Calculations on ordered Cu3Ta0.5Nb0.5Te4 (P-4m2, #115) with r2SCAN+rVV10 (remark: without LO-TO splitting) yield a top optical phonon of 266 cm-1.